Simulation summary

[r²SCAN+rVV10] MgO(100) on KAuO2(010): work of separation = 0.247 J/m², shortest distance across = 2.62 Å, interface dipole = 0.889 eV
[r²SCAN+rVV10] Bi2O2Se(103) on AlP(110): work of separation = 1.37 J/m², shortest distance across = 1.73 Å, interface dipole = -0.654 eV
[r²SCAN+rVV10] C2/c Y2SiO5(10-1) on R-3m RbHoS2(0001): work of separation = 0.475 J/m², shortest distance across = 2.64 Å, interface dipole = 3.35 eV
[r²SCAN+rVV10] R-3c AlF3(10-11) on P63/mmc BN(0001): work of separation = 0.159 J/m², shortest distance across = 2.75 Å, interface dipole = 0.152 eV